Calculated properties

lanthanum polyphosphate (C222₁), neutral oxygen monovacancy (site 1 of 5), 26-atom cell, from the pure elements / LDA (remark: doubtful: it includes the strain energy of another functional's geometry) / energy of formation: 4.59 eV
LuScSi₂O₇ (C2) / GGA-PBE / computed largest eigenvalue gap in the neighborhood of the Fermi level: 4.641 eV / computed HOMO-LUMO gap: 4.641 eV
NiPdGeSi (Pm) / RPBE / enthalpy of formation: -0.32 eV per atom
(112̄0) InAlPAs surface (R3m), 6.1 Å film / LDA / surface energy γ: 0.82 J/m2
TaMoSe4, sheet / r²SCAN (remark: doubtful) / electronic density of states near the Fermi level (within about 0.4 eV): 0.478 states/eV per atom
K2MoO4 (P-1), Sr substituting for K (site 2 of 2), 1 in 8 / vdW-DF-C09 / net magnetic moment of the simulation cell (spin only): 0.982 Bohr magnetons / maximum local spin moment: 0.553 Bohr magnetons
carborundum (Amm2), under +3% of biaxial strain in the (001) plane (on the ordered crystal's own axes) / HSE / computed largest eigenvalue gap in the neighborhood of the Fermi level: 1.085 eV / computed HOMO-LUMO gap: 1.085 eV; vs observed: unstrained SiC (6H, P63mc): band gap = 3.05 eV (approximate)
AgSi4 (Fmmm), (100) surface, 4.9 Å film / MACE-MPA-0 (machine-learned potential) / surface energy γ: 0.32 J/m2
HfTaS₂Se₂ (Pm), freestanding sheet, 1 layer / optB88-vdW / energy of cleavage: 0.46 J/m2
InGaSeTe (Cm), sheet, 1 layer / PBE+D3(BJ) / energy of cleavage: 0.27 J/m2
(001) FeB-type titanium monosilicide surface, 9.9 Å film / GGA-PBEsol / electronic density of states near the Fermi level (within about 0.2 eV): 0.836 states/eV per atom
TiPtSi2 (Pmn21) / AM05 / computed band gap: 0.00 eV
ε-zirconium(II) hydride, nitrogen at the hydrogen position, 1 in 32 / r²SCAN / ΔE_sub: -1.49 eV
silicon(IV) oxide, thin (110)-oriented layer, about 12 Å thick / GGA-PBE / CBM depth below vacuum: 4.21 eV
(010) VW₃Si₈ surface (Immm), 11.8 Å film / GGA-PBE / mean NN distance: 2.552 Å / height difference between the highest and lowest nuclei in the film: 10.33 Å / minimum distance between any two atoms: 2.465 Å
Sb2BiBrI2 (P21) / LDA (remark: doubtful: it includes the strain energy of another functional's geometry) / enthalpy of formation: -0.34 eV per atom
(001) Ni₃Sn₂Sb₂ surface (C2/m), 15.1 Å film / SevenNet-l3i5 (machine-learned potential) / surface energy γ: 0.53 J/m2
manganese(IV) oxide (P4₂nm), lead at the manganese position, 1 in 12 / GGA-PBE / net magnetic moment of the simulation cell (spin only): 2.998 Bohr magnetons / maximum local spin moment: 2.618 Bohr magnetons
(001) lanthanum yttriate surface (C2/m), 11.4 Å film / r²SCAN / ionization potential: 5.21 eV
InScAl₂O₆ (P2₁/c) / GGA-PBE / enthalpy of formation: -2.57 eV per atom
hcp Y (P63/mmc), (10-10) surface, 9.3 Å film / LDA / electronic density of states near the Fermi level (within about 0.2 eV): 2.113 states/eV per atom
BaSrRuO4 (I4mm), (100) surface, 3.9 Å film / MACE-MPA-0 (machine-learned potential) / surface energy γ: 0.70 J/m2
Ag₃In₃Sn₂ (P3m1), zinc at the indium position (next to 9 In and 3 Sn), 1 in 12 / GGA-PBE / electronic density of states near the Fermi level (within about 0.4 eV): 0.390 states/eV per atom
(001) trirutile-type magnesium ditantalate surface, 13.8 Å film / GGA-PBEsol / CBM depth below vacuum: 4.82 eV